DFT results

o-HfO2 (Pca2_1, #29), Zr_Hf-Ta_Hf complex, charge -1, spin 1, about C1 symmetry, nucleus: Ta with 7 O at 2.12 to 2.30 Å, part of the defect and with the most spin
functional: HSE
remark: transition-metal guests' couplings missed their lab check; much of the isotropic part may be the PAW potential's error; the PAW potential made test molecules' isotropic parts too large; the electron may be partly the host's own; the orbital term is left out, and may be large; the isotropic part lacks core polarization; in a test radical the isotropic part was over 25% off the all-electron value
smallest-magnitude principal value of the ¹⁸¹Ta hyperfine coupling tensor: -415 MHz
principal ¹⁸¹Ta HFCC (second largest in magnitude): -456 MHz
¹⁸¹Ta hyperfine tensor principal value of largest magnitude: -467 MHz